Computed values

Q: What does r2SCAN + Boltzmann transport with a constant mean free path give for Mg3Pd [P6_3cm, no. 185] (r2SCAN-relaxed structure) (remark: this method missed its lab check; the bands' parts of the mean Hall coefficient nearly cancel, so unequal scattering could change even its sign)?
A: The 295 K Hall concentration (unsigned, from the mean Hall coefficient) is 21.7 ×10²² cm⁻³ and the ratio of Hall mobility to mean free path (in nm) at 295 K is 0.225 cm² V⁻¹ s⁻¹.

Q: What does r2SCAN + Boltzmann transport with a constant mean free path give for YAuAl [Pnma, no. 62] (geometry optimized at the r²SCAN level, axis convention b < a < c) (remark: this method missed its lab check; so anisotropic that a polycrystal's value can lie far from the mean)?
A: The 295 K Hall concentration (unsigned, from the mean Hall coefficient) is 4.59 ×10²² cm⁻³ and the ratio of Hall mobility to mean free path (in nm) at 295 K is 0.746 cm² V⁻¹ s⁻¹.

Task: estimate the HSE06 + Boltzmann transport with a constant mean free path result for LaNiSn [Pnma, no. 62] (crystal structure from r²SCAN, cell edges b, c, a in order of increasing length) (remark: the same calculation in r2SCAN missed its lab check).
Answer: 295 K Hall concentration (unsigned, from the mean Hall coefficient) 1.77 ×10²² cm⁻³ and ratio of Hall mobility to mean free path (in nm) at 295 K 1.54 cm² V⁻¹ s⁻¹

Task: estimate the LAK + Boltzmann transport with a constant mean free path result for La2RhIn8 [P4/mmm, no. 123] (r2SCAN-relaxed structure) (remark: the same calculation in r2SCAN missed its lab check; so anisotropic that a polycrystal's value can lie far from the mean).
Answer: 295 K Hall concentration (unsigned, from the mean Hall coefficient) 1.50 ×10²² cm⁻³ and ratio of Hall mobility to mean free path (in nm) at 295 K 2.32 cm² V⁻¹ s⁻¹

Task: estimate the LAK + Boltzmann transport with a constant mean free path result for Zr2PdH2 [I4/mmm] (r2SCAN structure) (remark: the same calculation in r2SCAN missed its lab check).
Answer: 295 K Hall concentration (unsigned, from the mean Hall coefficient) 9.87 ×10²² cm⁻³ and ratio of Hall mobility to mean free path (in nm) at 295 K 0.686 cm² V⁻¹ s⁻¹

Q: What does HSE06 + Boltzmann transport with a constant mean free path give for Ta2Co [I4/mcm, no. 140] (r2SCAN-relaxed structure) (remark: the same calculation in r2SCAN missed its lab check)?
A: The 295 K Hall concentration (unsigned, from the mean Hall coefficient) is 5.83 ×10²² cm⁻³ and the ratio of Hall mobility to mean free path (in nm) at 295 K is 0.837 cm² V⁻¹ s⁻¹.

Task: estimate the r2SCAN+SOC + Boltzmann transport with a constant mean free path result for HfOsGe [P-62m] (r2SCAN structure) (remark: the same calculation in r2SCAN missed its lab check; so anisotropic that a polycrystal's value can lie far from the mean).
Answer: 295 K Hall concentration (unsigned, from the mean Hall coefficient) 1.09 ×10²² cm⁻³

Q: What does LAK + Boltzmann transport with a constant mean free path give for ZrCuSi [Pnma, no. 62] (geometry optimized at the r²SCAN level, axis convention b < a < c) (remark: the same calculation in r2SCAN missed its lab check)?
A: The 295 K Hall concentration (unsigned, from the mean Hall coefficient) is 2.14 ×10²² cm⁻³ and the ratio of Hall mobility to mean free path (in nm) at 295 K is 1.49 cm² V⁻¹ s⁻¹.

Q: What does LAK + Boltzmann transport with a constant mean free path give for NaHg2 [P6/mmm, no. 191] (r2SCAN-relaxed structure) (remark: the same calculation in r2SCAN missed its lab check; the lattice has imaginary phonons at 295 K in one or more functionals)?
A: The 295 K Hall concentration (unsigned, from the mean Hall coefficient) is 8.89 ×10²² cm⁻³ and the ratio of Hall mobility to mean free path (in nm) at 295 K is 0.519 cm² V⁻¹ s⁻¹.

Q: What does r2SCAN + Boltzmann transport with a constant mean free path give for Pd2Zn [Pnma, no. 62] (geometry optimized at the r²SCAN level, axis convention b < a < c) (remark: this method missed its lab check; the bands' parts of the mean Hall coefficient nearly cancel, so unequal scattering could change even its sign)?
A: The 295 K Hall concentration (unsigned, from the mean Hall coefficient) is 3.53 ×10²² cm⁻³ and the ratio of Hall mobility to mean free path (in nm) at 295 K is 1.03 cm² V⁻¹ s⁻¹.

Task: estimate the LAK + Boltzmann transport with a constant mean free path result for anyuiite (AuPb2) (r2SCAN-relaxed structure) (remark: the same calculation in r2SCAN missed its lab check).
Answer: 295 K Hall concentration (unsigned, from the mean Hall coefficient) 4.66 ×10²² cm⁻³ and ratio of Hall mobility to mean free path (in nm) at 295 K 0.897 cm² V⁻¹ s⁻¹

Q: What does r2SCAN+SOC + Boltzmann transport with a constant mean free path give for LaIrSi3 [I4mm, no. 107] (r2SCAN-relaxed structure) (remark: the same calculation in r2SCAN missed its lab check)?
A: The 295 K Hall concentration (unsigned, from the mean Hall coefficient) is 7.22 ×10²² cm⁻³ and the ratio of Hall mobility to mean free path (in nm) at 295 K is 0.423 cm² V⁻¹ s⁻¹.